First-principles data

[r²SCAN] In-doped (11-21)[1-100] symmetric tilt GB in hcp Ru, area per solute atom of 0.84 nm² (remark: this method missed its lab check): min E_seg vs. substitutional solute in bulk Ru (E_seg < 0: segregation favored) = -0.54 eV
[r²SCAN ΔSCF on r²SCAN+rVV10 geometries] Ir(111), with a quarter layer of O in fcc hollows (2×2), Cl atom (bonded to Mo; Cl-Mo 2.29 Å) of intact adsorbed MoCl5, coverage 0.98 per nm² (remark: not checked against measurements; may be in another magnetic state; at best metastable, as a reacted form is lower; a bond of the surface opens): ΔBE(Cl 2p3/2) vs. Cl bonded to H in HCl(g) (adsorbate-free surface work function Φ added) = -4.63 eV, Cl 2p3/2 BE shift, initial-state part (adsorbate-free surface WF added, reference: Cl bonded to H in gas-phase HCl) = -0.21 eV, Cl 2p3/2 BE shift due to final-state effects, referenced to Cl bound to H in HCl vapor (WF of the adsorbate-free surface added to the BE) = -4.42 eV
[r²SCAN] amorphous 5:1:6 indium-gallium-zinc oxide, In atom (neighbours O at 2.14, 2.14, 2.17, 2.20, 2.25 and 2.25 Å; nearest metal Zn at 2.89 Å; 5.0 Å from the defect) at an O vacancy holding one H (charge 0; as H on metal; the missing O was bonded to 1 In, 1 Ga and 1 Zn; nearest metals Zn at 1.7 Å, Ga at 1.8 Å, In at 2.3 Å, Zn at 3.4 Å and Zn at 3.5 Å) (remark: a learned potential made the glass; it may ionize in a larger cell; this form is never the stable one in HSE06): integrated s spin density within the atom's PAW sphere = 0.003 electrons, p-orbital spin population in the atom's PAW sphere = 0.004 electrons, local d spin magnetization in the PAW sphere = 0.002 electrons
[rev-vdW-DF2 on r²SCAN+rVV10 geometries] a-Ga2O3, reaction Ga-O + H2S → Ga-SH + H-O of one molecule with one Ga-O bond, search over bonds of this kind, lowest result (remark: the same calculation in r2SCAN+rVV10 missed its lab check on reaction energies; a learned potential made the glass; the search is unsure in glasses with a metal; the attacked bond doesn't fully break): ΔEr with respect to the isolated gas molecule and the empty glass host (exothermic if < 0) = -0.84 eV
[r²SCAN] Ta2AlC (P63/mmc), interstitial B diffusion, kick-out configuration with B in place of C at the energy minimum, taken at the highest saddle for 3D migration, with 2 C and 1 Ta around B: vibrational quantum of B for the lower of two modes orthogonal to the reaction coordinate (rigid host) = 95 meV, energy ħω of the higher of the two B modes transverse to the diffusion path (frozen lattice) = 107 meV
[RPBE on rescaled r²SCAN geometries] PtAl2 (Fm-3m), C_i, most stable site, C taken from diamond (remark: not checked against measurements; the lowest interstitial has a host atom off its site, which may take a high barrier to reach; in the undisturbed crystal it would dissolve less, bind to vacancies more strongly and perhaps move faster): E_sol (no ZPE) = 2.28 eV
[HSE06+D3(BJ)//r²SCAN+rVV10] a single Cl adatom on bare β-Si3N4(0001) (remark: not checked against measurements; the adatom is metastable, as it's lower once it enters or rearranges the surface; the surface is metastable, as it has a lower form): ΔE_ads from the free atom (negative = exothermic) = -3.167 eV
[PBEsol ΔSCF on r²SCAN geometries] ordered Hf0.5Zr0.5O2 (Pc), Sr_Hf–Ta_Hf center, polar orthorhombic phase, Hf and Zr in alternate (001) planes, charge -1, atom: O with 1 Ta at 1.86 Å, 1 Zr at 2.19 Å and 1 Sr at 2.44 Å, 1.9 Å from the defect (remark: such values missed their lab check): oxygen 1s core-electron binding energy minus its value at the same site in the defect-free lattice = 0.10 eV, O 1s binding energy minus its site-averaged value in the defect-free lattice = -0.13 eV
[HSE06] monoclinic ZrO2 (P21/c), In_Zr, charge 0, spin 1/2, about C1 symmetry, nucleus: Zr with 7 O at 2.09 to 2.20 Å, 2.09 Å from the atom with the most spin (remark: a lower, rearranged state exists; the isotropic part is numerically unsure by about 3 MHz; the isotropic part lacks core polarization): isotropic hyperfine parameter a for zirconium-91 = 12.6 MHz
[r²SCAN] additional yttrium atom in the amorphous Ta50Si20N30 matrix, optimized from starting points in the largest free-volume pockets, avg. over sites (remark: not checked against measurements; a learned potential made the glass; an estimate, as the glass settled further at some sites): formation energy in the Y-rich limit (bulk Y reference) = -0.49 eV
[r²SCAN] amorphous 1:3:2 indium-gallium-zinc oxide, O atom (bonded to 2 Ga and 1 Zn; 3.16 Å from the defect) at an O vacancy (charge +2; the missing O was bonded to 2 Ga and 1 Zn; nearest metals Ga at 1.9 Å, Zn at 2.6 Å, Ga at 2.6 Å, Ga at 3.3 Å and Zn at 3.4 Å) (remark: not checked against measurements; a learned potential made the glass; without the cell's charged background, about 0.2 eV higher per unit of positive charge; with the core hole its sign may differ): initial-state oxygen 1s core-electron binding energy minus its mean value in the film without defects = 0.18 eV, initial-state contribution to the O 1s binding energy shift, referenced to the same atom with no defect present = 0.06 eV
[HSE06] (V_O + 2F) defect near the interface of orthorhombic Hf0.5Zr0.5O2(100) on an amorphous Al2O3 layer, 0.0 Å into the a-Al2O3 from interface 1 (remark: one site in one model): net spin moment of the cell at charge -1 = 1 Bohr magnetons, largest atomic Hirshfeld spin population, on Zr, charge state -1 = 0.33 Bohr magnetons
[r²SCAN+rVV10//rev-vdW-DF2] reaction MoI* → Mo* + I* on Mo/Si-terminated tetragonal MoSi2(110) (remark: the same calculation in rev-vdW-DF2 missed its lab check): ETS − EIS, with the adsorbed reactant as initial state = 0.86 eV
[BEEF-vdW on rev-vdW-DF2 geometries] bare AlN(10-10), ordered monolayer of the carboxylic acid C12H25NO2 (R-COOH → RCOO* + H*, R = 11-aminoundecyl, H* on a surface anion), 2.59 molecules per nm², 2 per cell (remark: this kind of calculation missed its lab check; such changes were mostly too negative): work function shift relative to the uncoated surface, from the vacuum potential step in the absence of band bending = -1.34 eV
[HSE06 + transition-state theory with r²SCAN prefactors] amorphous indium gallium zinc oxide (In:Ga:Zn = 1:1:4 in atomic ratio) with interstitial chlorine, average over sites (remark: a learned potential made the glass; not checked against measurements; a lower hop is often missed; one hop doesn't show how mobile it is): log10 of the lowest-barrier Cl jump rate, s⁻¹, charge state -1, T = 100 °C = -8.7, log10 of the lowest-barrier Cl jump rate, s⁻¹, charge state -1, T = 250 °C = -2.7, log10 of the lowest-barrier Cl jump rate, s⁻¹, charge state -1, T = 400 °C = 0.6
[HSE06-D3(BJ)//r²SCAN+rVV10] bare zinc-blende ZnS(110), etch step SF6(g) → F and SF5, at the surface (SF6 breaking its S-F bond), 1.22 nm² cell (remark: not checked against measurements): ΔE_ads before reaction (negative if bound) = -0.29 eV, reaction energy from the separated reactants to the product, at the best site found = 0.94 eV
[r²SCAN] ordered In0.25Al0.75P (P-43m), Si_i, ordered alloy (remark: the spin is unsure; a lower state may be missing): number of unpaired electrons in the +2 charge state = 0.0, number of unpaired electrons in the -1 charge state = 1, number of unpaired electrons in the -2 charge state = 0.0, m_loc(Si), q = -1, PAW-sphere projection = 0.01 Bohr magnetons
[r²SCAN] amorphous 1:1:2 indium-gallium-zinc oxide, O atom (bonded to 1 Ga and 2 Zn; 2.71 Å from the defect) at an O vacancy with one H 3.1 Å away (charge -1; as H on metal; the missing O was bonded to 1 In, 1 Ga and 2 Zn; the metals nearest to the vacant site are In at 1.7 Å, In at 2.1 Å, Zn at 2.2 Å, Ga at 2.7 Å and Zn at 3.2 Å) (remark: not checked against measurements; a learned potential made the glass; metals trap two of the electrons, and in HSE06 such forms are almost never as stable as charge +1; includes a lasting rearrangement of the glass; without the cell's charged background, about 0.2 eV higher per unit of positive charge; with the core hole its sign may differ): initial-state oxygen 1s core-electron binding energy minus its mean value in the film without defects = -0.24 eV, initial-state contribution to the O 1s binding energy shift, referenced to the same atom with no defect present = 0.43 eV
[r²SCAN ΔSCF on r²SCAN+rVV10 geometries] bare monoclinic HfO2(001), C atom (bonded to 3 H and Al, and to Hf of the surface) of intact adsorbed AlMe3, coverage 0.95 per nm² (remark: its lab check passed, but had no case like this; the surface is metastable, as it has a lower form; at best metastable, as a reacted form is lower): binding energy Eb of the carbon 1s level with respect to the vacuum level of the surface without adsorbates (calibrated to one measured line) = 289.18 eV
[PBEsol on rescaled r²SCAN geometries] one additional F atom incorporated in an amorphous Ru37Ta37N26 matrix, single model, transition state limiting the easiest long-range path, neighbours Ta (2.09 Å), Ta (2.17 Å), N (2.40 Å), ZPE not included (remark: not checked against measurements; for H in metallic glasses such barriers are mostly above the measured ones; a learned potential made the glass): activation energy for permeation per atom relative to F2 gas = -1.18 eV, diffusion activation energy ED = 2.78 eV
[LC-ωPBE-D3(BJ)/SMD//B3LYP-D4] Si-O bond cleavage in Si(OH)3-OH by H3PO4 in aqueous solution, no extra explicit waters, [etchant] = 1 mol/L, alternative (non-lowest) associative route (remark: this method missed its lab check): ΔG‡ at 25 °C (maximum rise in G from the reactants or any prior minimum) = 57.0 kJ/mol
[harmonic transition-state theory on RPBE//rev-vdW-DF2] Cp–SiH bond breaking, cyclo[CH(SiH)CHCHCHCH]* → (Cp)* + SiH*, on Si/Ti-terminated C54 TiSi2 (131) (lattice parameters a < b < c): log10(kf/s⁻¹) at 200 °C = 9.0, log10(kf/s⁻¹) at 300 °C = 9.5, log10(kf/s⁻¹) at 400 °C = 9.9, lg(k_rev/s⁻¹) at 300 °C, site-normalised, unit coverages = 1.7
[LAK on r²SCAN geometries] heavily doped InSb (F-43m) with 3.12% substitution of Sb by Si ([Si] = 4.5×10²⁰ cm⁻³), without spin-orbit coupling, r2SCAN+rVV10 cell size and shape kept as before doping, periodically spaced neutral dopants (remark: not checked against measurements): doped-to-undoped band velocity ratio at the Fermi surface, corrected for supercell band folding = 0.99, Bloch spectral weight of the unfolded band at the Fermi level EF = 99 %, Si-derived fraction of the band at the Fermi level EF = 1.6 %, projected weight of the undoped band on the atom to be replaced, at the Fermi surface = 2.4 %
[PBEsol (partly with r²SCAN force constants) + T-matrix and Boltzmann transport] ZnInGaO4 (R3m), Fe_In, ordered model, q = +1, spin moment 4 μB, without phonon-carrier scattering, n_def = 1×10²⁰ cm⁻³ (remark: the same calculation in r2SCAN missed its lab check on dopants that give free carriers; leaves out scattering by the defect's spin or reorientation; the change in the bonds probably reaches beyond the atoms calculated; the real, disordered material conducts heat much less well): mode-averaged phonon scattering rate at 0.5 THz due solely to defect-induced mass disorder = 0.0045 ns⁻¹, mode-averaged phonon scattering rate at 1 THz due solely to defect-induced mass disorder = 0.069 ns⁻¹, mode-averaged phonon scattering rate at 1.5 THz due solely to defect-induced mass disorder = 0.35 ns⁻¹, mode-averaged phonon scattering rate at 2 THz due solely to defect-induced mass disorder = 0.82 ns⁻¹, mode-averaged phonon scattering rate at 3 THz due solely to defect-induced mass disorder = 10 ns⁻¹, mode-averaged phonon scattering rate at 4 THz due solely to defect-induced mass disorder = 17 ns⁻¹